Calculated properties

Y2CBr2 in R-3m, +3.6% shear strain between [11-20] and [0001]
functional: LDA
elastic strain energy: 0.990 meV atom⁻¹
shear stress τ: 0.389 GPa

monoclinic BiBaO3 in C2/m, +2% biaxial strain in the (001) plane, other dimensions held
functional: PBEsol
elastic strain energy: 9.897 meV atom⁻¹
half-trace of the in-plane stress tensor (compression negative): 4.635 GPa
DOS within ~0.2 eV of EF: 0.066 states/eV per atom

CuCo3NbTa in R3m, -1.5% biaxial strain in the (0001) plane
functional: PET-OMat-S (machine-learned potential)
elastic strain energy: 6.930 meV atom⁻¹
half-trace of the in-plane stress tensor (compression negative): -5.850 GPa

Ag2CdSiSe3Te in Cm, +3% biaxial strain in the (100) plane
functional: SOGGA
elastic strain energy: 10.09 meV atom⁻¹
half-trace of the in-plane stress tensor (compression negative): 2.205 GPa